Computed values

[DFT-HSE06] TaRhCoZn(1 1 0) slab [F-43m], 8.5 Å thin film (remark: doubtful: it includes the strain energy of another functional's geometry): surface energy = 2.38 J/m2
[r2SCAN+rVV10] Pt2In3 [P-3m1], point defect Hf_In (11-fold site), 16.7% Hf substitution: density of states within about 0.4 eV of the Fermi level = 0.266 states/eV per atom
[DFT-PBEsol] Hf3GaN2 [P63/mmc], point defect C_N, 1 of 16 replaced: density of states within about 0.4 eV of the Fermi level = 0.391 states/eV per atom
[r2SCAN+rVV10] KTcCl3 [Cc], point defect V_K (q = 0) (site 1 of 2), 40-atom supercell, elemental reference states (remark: doubtful: it includes the strain energy of another functional's geometry): defect formation energy = 3.54 eV